Calculated properties

## Cr2Se2Te (R3m), sheet, 1 layer
rev-vdW-DF2 results
remark: doubtful
electron affinity: 5.23 eV

## InSb, (110)-oriented slab, film thickness ~9 Å
r2SCAN+rVV10 results
electron affinity: 3.84 eV

## rock salt SnTe (Fm$\bar{3}$m, No. 225), (110) face, 13.6 Å thick film
HSE06@PBE results
electron affinity: 3.85 eV
measured: SnTe (cubic, Fm-3m): electron affinity 4.5 eV (298 K)

## trigonal In$_{2}$Cd$_{2}$O$_{5}$ (P$\bar{3}$m1, No. 164), ultrathin sheet, 2 layers thick
PBE+D3(BJ) results
electron affinity: 6.96 eV

## trigonal ordered Ge$_{0.25}$Si$_{0.75}$ (P3m1, No. 156), (11$\bar{2}$0) face, H-terminated 7.7 Å slab
DFT-r2SCAN results
electron affinity: 3.07 eV

## Al$_{2}$InSe$_{2}$S, ultrathin sheet
HSE06@PBE results
remark: doubtful
electron affinity: 3.57 eV

## trigonal WSSe (P$\bar{3}$m1, No. 164), ultrathin sheet, 2 layers thick
DFT (LDA) results
electron affinity: 4.55 eV

## ZrSnS4 (P2/m), sheet, 2 layers
r2SCAN+rVV10 results
electron affinity: 6.36 eV

## KO$_{4}$Cl, (001)-oriented slab, film thickness ~7 Å
DFT-PBE results
electron affinity: 1.94 eV

## Ca3BN3 (P4/mmm), (110) surface, 10.1 Å film
HSE06@PBE results
electron affinity: 1.79 eV

## trigonal Al$_{2}$GaP$_{3}$ (P3m1, No. 156), (11$\bar{2}$0) face, 5.8 Å thick film
HSE06@PBE results
electron affinity: 4.92 eV

## Bi2AsSb3Se4Te5, sheet
vdW-DF-C09 results
remark: doubtful
electron affinity: 4.37 eV

## orthorhombic MgGeN2 (Pna21), (100) surface, 8.3 Å film
DFT-PBE results
electron affinity: 3.58 eV

## orthorhombic AlGaInAs$_{3}$ (Imm2, No. 44), (100) face, 10.3 Å thick film
HSE06@PBE results
electron affinity: 4.04 eV

## tetragonal ordered Mg$_{0.5}$Cd$_{0.5}$S (P4/mmm, No. 123), (110) face, 10.6 Å thick film
DFT-PBEsol results
electron affinity: 4.53 eV

## cubic ordered Sn$_{0.5}$Ge$_{0.5}$ (F$\bar{4}$3m, No. 216), (110) face, H-terminated 6.6 Å slab
DFT-PBE results
electron affinity: 3.83 eV